[PET-MAD-S 1.6 (machine-learned potential)] intermetallic Ti₂CuAl₄ in R3m, #160 (remark: without LO-TO splitting): highest Γ-point phonon frequency = 363 cm^-1